Simulation summary

Formula & System & Theory & Remark & Result \\
\hline
Pt(111) with adsorbed CHCNH & - & optB88-vdW//rev-vdW-DF2 & the same calculation in rev-vdW-DF2 missed its lab check & formation energy (against CH4(g), NH3(g) and H2(g)) 2.79 eV \\
Ir(100) with adsorbed Ir(CH2CH)(C2H4) & - & optB88-vdW//rev-vdW-DF2 & the same calculation in rev-vdW-DF2 missed its lab check & formation energy (against Ir(s), CH4(g) and H2(g)) 2.38 eV \\
OH* on Al-terminated NiAl(100) & - & r²SCAN+rVV10//rev-vdW-DF2 & the same calculation in rev-vdW-DF2 missed its lab check & formation energy (against H2O(g) and H2(g)) -2.04 eV \\
Hf substituting for Mo near the interface of amorphous HfO2 on single-layer MoS2 & 3.0 Å into the monolayer MoS2 from interface 2, at a site bonded to 6 S, Fermi level at the VBM of monolayer MoS2, against hcp Hf and bcc Mo & r²SCAN+rVV10 & one site in one model; a broken-symmetry spin state; not checked against measurements & formation energy (charge 0) -0.38 eV \\
interstitial O near the SiO2/Si(001) interface & interface 1, 0.4 Å into the Si, coordinated by 2 Si in charge state +2 and 2 Si in charge state -2, Fermi level at the valence-band maximum of Si, relative to the O2 molecule & r2SCAN meta-GGA & one site in one model; includes a wider rearrangement of the stack; the defect moves or rebonds away from this site; its depth differs with its charge; not checked against measurements & formation energy (charge +2) -0.85 eV; formation energy (charge +1) -1.19 eV \\
SiH2 on Ru/Si-terminated RuSi(110) (CsCl type) with 14.4 Si/nm² precoverage & 0.97 nm² surface supercell & optB88-vdW//rev-vdW-DF2 & the same calculation in rev-vdW-DF2 missed its lab check on clean surfaces; the surface itself rearranges & formation energy (against SiH4(g) and H2(g)) -0.35 eV; change in adsorption energy from the clean surface (positive if weaker) 0.37 eV \\
interstitial Cl in amorphous Ga-Zn oxide (Ga:Zn = 1:1) & mean over sites, Fermi level at the conduction band minimum, against ½Cl2 & HSE06 (relaxed in HSE06) & a learned potential made the glass; not checked against measurements & formation energy (charge -1) -1.37 eV \\
In on Al's site near the interface of amorphous Al2O3 on amorphous In3GaZn2O8 & 2.3 Å into the amorphous Al2O3 from interface 1, at a site bonded to 4 O, Fermi level at the VBM of amorphous In3GaZn2O8, against tetragonal In and fcc Al & r2SCAN meta-GGA & one site in one model; not checked against measurements & formation energy (charge 0) 4.38 eV \\
atomic Si adsorbed on Si-terminated tetragonal WSi2(112) precovered with 12.9 O per nm² & 1.24 nm² surface supercell & optB88-vdW//rev-vdW-DF2 & the same calculation in rev-vdW-DF2 missed its lab check on clean surfaces; the surface itself rearranges; the layer rearranges into a higher form than its reference, and a lower one may exist; may include a further rebuilding of the surface & formation energy (against SiH4(g) and H2(g)) 1.04 eV; change in adsorption energy from the clean surface (positive if weaker) 1.03 eV \\
interstitial Cl in amorphous In-Ga-Zn-O with an In:Ga:Zn atomic ratio of 1:1:4 & at a site hosting a chloride anion at q = -1, Cl coordinated to two Zn (2.32 Å, 2.67 Å), E_F = E_C, ½Cl2 reference & r2SCAN meta-GGA & a learned potential made the glass; not checked against measurements; one site in one model & formation energy (charge -1) -1.50 eV \\
atomic Pt on Si-terminated PtSi(011) (b < a < c setting) with 10.1 Si per nm² preadsorbed & 1.58 nm² surface supercell & r²SCAN+rVV10//rev-vdW-DF2 & the same calculation in rev-vdW-DF2 missed its lab check on clean surfaces; the surface itself rearranges & formation energy (against Pt(s)) -1.33 eV; change in adsorption energy from the clean surface (positive if weaker) -1.84 eV \\
SiH2Cl on Ni-terminated δ-Ni2Si(100) (b < a < c setting) with 5.7 Cl nm⁻² preadsorbed & 1.05 nm² surface supercell & optB88-vdW//rev-vdW-DF2 & the same calculation in rev-vdW-DF2 missed its lab check on clean surfaces & formation energy (against SiH4(g), HCl(g) and H2(g)) -2.12 eV; change in adsorption energy from the clean surface (positive if weaker) 0.39 eV \\
SiHI2 adsorbed on Si-terminated IrSi(011) (axes b < a < c) precovered with 7.6 Si per nm² & 1.57 nm² cell & RPBE//rev-vdW-DF2 & the same calculation in rev-vdW-DF2 missed its lab check on clean surfaces & formation energy (against HI(g), SiH4(g) and H2(g)) -2.21 eV \\
TaH(NH2)Cp2 adsorbed on N-terminated ε-TaN(10-11) & - & r²SCAN+rVV10//rev-vdW-DF2 & the same calculation in rev-vdW-DF2 missed its lab check; an adsorbate's ring lies on the surface, and has nearly left its metal & formation energy (against Ta(s), CH4(g), NH3(g) and H2(g)) 7.53 eV \\
Rh(100) with adsorbed CCCHCHCO & - & r²SCAN+rVV10//rev-vdW-DF2 & the same calculation in rev-vdW-DF2 missed its lab check & formation energy (against CH4(g), H2O(g) and H2(g)) 5.39 eV \\
AlH(N(CH3)3) adsorbed on Al/Cu-terminated θ-CuAl2(101) & - & RPBE//rev-vdW-DF2 & the same calculation in rev-vdW-DF2 missed its lab check & formation energy (against Al(s), CH4(g), NH3(g) and H2(g)) 2.77 eV \\
interstitial O near the interface of SiO2 on the polar faces of 4H-SiC & 0.3 Å into the 4H-SiC from interface 1, the Si face, (0001), of 4H-SiC against SiO2, bonded to 1 C + 1 Si at charge 0, bonded to 2 Si at charge -2, Fermi level at the VBM of 4H-SiC, against O2 molecules & HSE06 hybrid DFT & one site in one model; its rebonding leaves an atom further out short of a bond; not checked against measurements & formation energy (charge -1) 2.65 eV \\
Nb(CH3) adsorbed on silicon-terminated NbSi2(10-12) after deposition of 9.8 at./nm² of silicon & 1.53 nm² surface supercell & optB88-vdW//rev-vdW-DF2 & the same calculation in rev-vdW-DF2 missed its lab check on clean surfaces & formation energy (against Nb(s), CH4(g) and H2(g)) -0.33 eV; change in adsorption energy from the clean surface (positive if weaker) -0.66 eV \\
HCO adsorbed at Ru(0001) with 3.1 nm⁻² of pre-adsorbed Me-amd & 1.59 nm² cell, Me-amd: N,N'-dimethylacetamidinate & optB88-vdW//rev-vdW-DF2 & the same calculation in rev-vdW-DF2 missed its lab check on clean surfaces; an adsorbed state may be short-lived & formation energy (against CH4(g), H2O(g) and H2(g)) 1.36 eV \\
H adatom on H-precovered (4.8 per nm²), Si-terminated tetragonal MoSi2(112) & 1.65 nm² surface supercell & rev-vdW-DF2 & this method missed its lab check on clean surfaces & formation energy (against H2(g)) -0.27 eV \\
SiHCl2 adsorbed on the N(CH3)2-precovered Si-terminated TaSi2(10-12) surface (3.9 N(CH3)2/nm²) & 1.53 nm² surface supercell & r²SCAN+rVV10//rev-vdW-DF2 & the same calculation in rev-vdW-DF2 missed its lab check on clean surfaces; the layer rearranges into a higher form than its reference, and a lower one may exist & formation energy (against HCl(g), SiH4(g) and H2(g)) -1.79 eV \\
near-interface arsenic vacancy in the HfO2/In-terminated InAs(001) stack & 5.0 Å into the InAs from interface 1, the upper cation-terminated (001) face of InAs against HfO2, at a site bonded to 4 In, Fermi level at the VBM of InAs, against grey As & r2SCAN meta-GGA & one site in one model; not checked against measurements & formation energy (charge +3) 2.55 eV; formation energy (charge +2) 2.68 eV; formation energy (charge +1) 2.25 eV; formation energy (charge 0) 2.79 eV; formation energy (charge -1) 3.07 eV; formation energy (charge -2) 3.92 eV \\
an O vacancy holding one H in amorphous In-Hf oxide (In:Hf = 5:1) & mean over 3 sites with 3 In around the site, Fermi level at the conduction band minimum, against ½O2 and ½H2 & HSE06 hybrid DFT & a learned potential made the glass; not checked against measurements & formation energy (charge +1) 2.69 eV \\
atomically adsorbed molybdenum on F-covered Mo3Si(110) (Si-terminated, initial F coverage 5.9 per nm²) & 1.35 nm² surface supercell & RPBE//rev-vdW-DF2 & the same calculation in rev-vdW-DF2 missed its lab check on clean surfaces & formation energy (against Mo(s)) 1.47 eV; change in adsorption energy from the clean surface (positive if weaker) 0.38 eV \\
Co(CO)2(ads) on (Al,Co)-terminated CoAl(110) with preadsorbed Al (13.2 nm⁻²) & 0.91 nm² surface supercell & r²SCAN+rVV10//rev-vdW-DF2 & the same calculation in rev-vdW-DF2 missed its lab check on clean surfaces; the slab's lower magnetic state isn't used & formation energy (against Co(s), CH4(g), H2O(g) and H2(g)) 2.08 eV \\
near-interface oxygen vacancy in the Al2O3/Ga-terminated GaAs(001) stack & 4.7 Å into the amorphous Al2O3 from interface 2, the lower cation-terminated (001) face of GaAs against Al2O3, at a site bonded to 4 Al, Fermi level at the VBM of GaAs, against O2 molecules & r2SCAN meta-GGA & one site in one model; includes a wider rearrangement of the stack; not converged with the cell's size; a lower structure may be missing; not checked against measurements & formation energy (charge +2) 4.93 eV \\
H_i near the HfO2/SiO2/Si0.75Ge0.25(001) interface (Si0.75Ge0.25 strained to Si) & 1.3 Å into the amorphous SiO2 from interface 1, the upper (001) face of Si0.75Ge0.25 against SiO2, bonded to 1 Si at charge +1, bonded to 1 Si at charge -1, Fermi level at the VBM of Si0.75Ge0.25, against H2 molecules & r2SCAN meta-GGA & one site in one model; not checked against measurements & formation energy (charge -1) 0.77 eV \\
interstitial B near the interface of HfO2/SiO2 on Si(001) (model 2) & 0.0 Å into the amorphous SiO2 from interface 3, the second interface of SiO2 with HfO2, bonded to 2 O at charge +3, bonded to 2 Hf + 1 O at charge -1, Fermi level at the VBM of Si, against α-rhombohedral B & HISS & one site in one model; not checked against measurements & formation energy (charge 0) 3.41 eV; formation energy (charge -1) 5.26 eV \\
cyclo-C(CH2CH3)(SiCl)CHCHCHCH_ads at the Co/Si-terminated CoSi2(110) surface & - & rev-vdW-DF2 & this method missed its lab check & formation energy (against CH4(g), SiH4(g), HCl(g) and H2(g)) 4.65 eV \\
Ga vacancy near the interface of Si3N4 on the polar faces of Al0.25Ga0.75N & 3.2 Å into the Al0.25Ga0.75N from interface 1, the metal face, (0001), of Al0.25Ga0.75N against Si3N4, at a site bonded to 4 N, Fermi level at the VBM of Al0.25Ga0.75N, against α-Ga & HISS & one site in one model; a hybrid's energy for a metal is a doubtful reference; not checked against measurements & formation energy (charge 0) 7.42 eV; formation energy (charge -1) 9.49 eV; formation energy (charge -2) 11.92 eV; formation energy (charge -3) 14.79 eV \\
interstitial O near the interface of SiO2 on Si0.75Ge0.25(001) strained to Si & 2.4 Å into the amorphous SiO2 from interface 1, bonded to 2 Si at charge 0, bonded to 2 Si at charge -2, Fermi level at the VBM of Si0.75Ge0.25, against O2 molecules & r2SCAN meta-GGA & one site in one model; its depth differs with its charge; not checked against measurements & formation energy (charge -2) 1.38 eV \\
C2H5 adsorbed on Mo(110) precovered with 1.1 PhMe per nm² & 1.75 nm² cell & optB88-vdW//rev-vdW-DF2 & the same calculation in rev-vdW-DF2 missed its lab check on clean surfaces & formation energy (against CH4(g) and H2(g)) 0.57 eV \\